Computed values

crystal & space group & system & theory & remark & result \\
\hline
rhombohedral LaY2AlO6 & R3 & N at the O position (next to 1 Al, 1 La and 2 Y), 16.7% N-doped & DFT (r2SCAN) & - & net spin moment of the cell 1 μB \\
trigonal Ga2AlPAs2 & P3m1 & neutral Cu interstitial, 24-atom host supercell & BLYP & doubtful & net spin moment of the cell 0.270 μB; largest spin moment on one atom 0.058 μB \\